| compound | symmetry | functional | result |
|---|---|---|---|
| GaInCu2O4 | P-3m1 | DFT (r2SCAN) | 4s-projected electron count per Ga site in the occupied bands 0.6; band center ε_4s − E_VBM of occupied Ga states -7.45 eV; 4p-projected electron count per Ga site in the occupied bands 0.8; band center ε_4p − E_VBM of occupied Ga states -5.33 eV; 2p-projected electron count per O site in the occupied bands 5.0; band center ε_2p − E_VBM of occupied O states -4.66 eV |
| Sn3IrNi4La2 | P-4m2 | DFT (r2SCAN) | 5d-projected electron count per Ir site in the occupied bands 8.1; DOS-weighted average of E − E_F over occupied Ir 5d states -2.61 eV; 5s-projected electron count per Sn site in the occupied bands 1.4; DOS-weighted average of E − E_F over occupied Sn 5s states -7.90 eV; 5p-projected electron count per Sn site in the occupied bands 3.0; DOS-weighted average of E − E_F over occupied Sn 5p states -2.97 eV |
| RhBaSi2 | Cmcm | DFT (r2SCAN) | 5p-projected electron count per Ba site in the occupied bands 6.0; DOS-weighted average of E − E_F over occupied Ba 5p states -13.74 eV; 4d-projected electron count per Rh site in the occupied bands 8.5; DOS-weighted average of E − E_F over occupied Rh 4d states -3.17 eV; 3p-projected electron count per Si site in the occupied bands 3.0; DOS-weighted average of E − E_F over occupied Si 3p states -3.30 eV |
| CuIr2Mg3 | Cmmm | DFT (r2SCAN) | 5d-projected electron count per Ir site in the occupied bands 8.7; DOS-weighted average of E − E_F over occupied Ir 5d states -2.14 eV; 3d-projected electron count per Cu site in the occupied bands 9.8; DOS-weighted average of E − E_F over occupied Cu 3d states -3.03 eV |
| LiY4Ru3 | P4/mmm | DFT (r2SCAN) | 4d-projected electron count per Y site in the occupied bands 2.1; DOS-weighted average of E − E_F over occupied Y 4d states -1.74 eV; 4d-projected electron count per Ru site in the occupied bands 7.5; DOS-weighted average of E − E_F over occupied Ru 4d states -1.57 eV |
| Sc10As3P3 | P-62m | DFT (r2SCAN) | 3d-projected electron count per Sc site in the occupied bands 2.0; DOS-weighted average of E − E_F over occupied Sc 3d states -2.03 eV; 4s-projected electron count per As site in the occupied bands 1.5; DOS-weighted average of E − E_F over occupied As 4s states -11.85 eV; 4p-projected electron count per As site in the occupied bands 4.0; DOS-weighted average of E − E_F over occupied As 4p states -3.84 eV |
| Ni3Ca2Ge5 | Ibam | DFT (r2SCAN) | 3d-projected electron count per Ni site in the occupied bands 8.9; DOS-weighted average of E − E_F over occupied Ni 3d states -2.19 eV; 4s-projected electron count per Ge site in the occupied bands 1.5; DOS-weighted average of E − E_F over occupied Ge 4s states -8.84 eV; 4p-projected electron count per Ge site in the occupied bands 3.1; DOS-weighted average of E − E_F over occupied Ge 4p states -3.48 eV |
| Zn3CaBa2F12 | R-3m | DFT (r2SCAN) | 5p-projected electron count per Ba site in the occupied bands 5.9; band center ε_5p − E_VBM of occupied Ba states -10.27 eV; 3d-projected electron count per Zn site in the occupied bands 10; band center ε_3d − E_VBM of occupied Zn states -3.11 eV; 2p-projected electron count per F site in the occupied bands 5.8; band center ε_2p − E_VBM of occupied F states -2.77 eV |
| Ir2CeB2C | I4/mmm | DFT (r2SCAN) | 5d-projected electron count per Ce site in the occupied bands 2.0; DOS-weighted average of E − E_F over occupied Ce 5d states -3.39 eV; 4f-projected electron count per Ce site in the occupied bands 1.0; DOS-weighted average of E − E_F over occupied Ce 4f states -0.92 eV; 5d-projected electron count per Ir site in the occupied bands 7.8; DOS-weighted average of E − E_F over occupied Ir 5d states -3.21 eV |
| Pd2MgSc3 | P4/mmm | DFT (r2SCAN) | 3d-projected electron count per Sc site in the occupied bands 1.8; DOS-weighted average of E − E_F over occupied Sc 3d states -1.92 eV; 4d-projected electron count per Pd site in the occupied bands 9.3; DOS-weighted average of E − E_F over occupied Pd 4d states -3.73 eV |
| TiHfB4 | Immm | DFT (r2SCAN) | 5d-projected electron count per Hf site in the occupied bands 3.1; DOS-weighted average of E − E_F over occupied Hf 5d states -4.44 eV; 3d-projected electron count per Ti site in the occupied bands 2.8; DOS-weighted average of E − E_F over occupied Ti 3d states -3.10 eV; 2p-projected electron count per B site in the occupied bands 2.5; DOS-weighted average of E − E_F over occupied B 2p states -5.27 eV |
| Cs2KGeBr5 | Cmc21 | r2SCAN+rVV10 | 5p-projected electron count per Cs site in the occupied bands 6.0; band center ε_5p − E_VBM of occupied Cs states -7.55 eV; 3p-projected electron count per K site in the occupied bands 6.0; band center ε_3p − E_VBM of occupied K states -13.06 eV; 4s-projected electron count per Ge site in the occupied bands 1.9; band center ε_4s − E_VBM of occupied Ge states -6.51 eV |
| RuLa2Ge | P21/m | DFT (r2SCAN) | 4s-projected electron count per Ge site in the occupied bands 1.4; DOS-weighted average of E − E_F over occupied Ge 4s states -8.49 eV; 4p-projected electron count per Ge site in the occupied bands 2.8; DOS-weighted average of E − E_F over occupied Ge 4p states -2.45 eV |
| KCoNp2S4 | Cmcm | DFT (r2SCAN) | 3p-projected electron count per K site in the occupied bands 6.0; band center ε_3p − E_VBM of occupied K states -14.51 eV; 3d-projected electron count per Co site in the occupied bands 7.7; band center ε_3d − E_VBM of occupied Co states -2.02 eV; 6d-projected electron count per Np site in the occupied bands 2.0; 5f-projected electron count per Np site in the occupied bands 4.2 |
| Sn2In4Sr3 | C2/m | DFT (r2SCAN) | 5p-projected electron count per Sn site in the occupied bands 3.4; DOS-weighted average of E − E_F over occupied Sn 5p states -2.25 eV |
| Pd9Sr2Ba | R-3m | DFT (r2SCAN) | 5p-projected electron count per Ba site in the occupied bands 6.0; DOS-weighted average of E − E_F over occupied Ba 5p states -12.94 eV; 4d-projected electron count per Pd site in the occupied bands 9.5; DOS-weighted average of E − E_F over occupied Pd 4d states -2.36 eV |